* amorphous InGaZnO4 of low density (5.24 g/cm³), Ga atom (bonded to 4 O; 3.09 Å from the defect) at interstitial H (charge -1; as H on metal; nearest metals In at 1.9 Å, In at 2.1 Å, Ga at 3.1 Å, Ga at 3.1 Å and Zn at 3.4 Å): r2SCAN (remark: such values missed their lab check; a learned potential made the glass; usually not the lowest form at this charge) quadrupole interaction constant C_Q of the ⁷¹Ga nucleus 15.4 MHz, electric field gradient asymmetry parameter 0.43